Simulation summary

formula; space group; case; theory; result
Mg2AsBr; R3m; -; PET-OMat-S (machine-learned potential); K0 21 GPa
GeSi2O6; C222, #21; under 6 GPa pressure; rev-vdW-DF2; theoretical VBM–CBM gap 4.5 eV